Compound; Space group; Theory; Compressive thermal stress along a per unit temperature rise in a fixed cell at 300 K [MPa/K]; b-axis thermal pressure coefficient at 300 K [MPa/K]; c-axis thermal pressure coefficient at 300 K [MPa/K]
In6WO12; R-3; DFT-r2SCAN; 3.3; 3.3; 4.1
Ni3Pt; I4/mmm; DFT-r2SCAN; 7.3; 7.3; 7.5
ζ-Fe2N-type tungsten hemicarbide; -; DFT-r2SCAN; 6.0; 4.7; 5.3
HfAl4C4; P-3m1, #164; DFT-r2SCAN; 2.9; 2.9; 3.8